Calculations on CuAl2Si2O7F2 (#62) with r2SCAN meta-GGA yield a hull distance of 7 meV per atom, a cohesive energy E_c of 5.96 eV atom⁻¹ and a ρ of 3.63 g/cc.